Simulation summary

ordered Hf$_{0.5}$Zr$_{0.25}$Ti$_{0.25}$S$_2$ (Pm, no. 6), sheet, 1-layer slab | vdW-DF2 (remark: doubtful: it includes the strain energy of another functional's geometry) | formation energy: -1.7 eV atom⁻¹